Simulation summary

## Ga5Al3As6Sb2 (Pm), Sn substituting for Sb (next to 1 Al and 3 Ga), 1 in 4
r²SCAN+D3(BJ)-ATM results
calculated widest band gap in the vicinity of the Fermi level: 0.499 eV
calculated occupied-unoccupied gap: 0.000 eV